Computed values

Task: estimate the HISS result for In substituting for Si near the a-SiO₂/a-InGaZnO₄ interface (5.5 Å deep in the a-SiO₂ layer measured from interface 1, bonded to 4 O) (remark: one site in one model; shallow levels aren't counted).
Answer: stable charge state at the a-InGaZnO₄ VBM 1 e and stable charge state at the CBM of amorphous InGaZnO₄ -1 e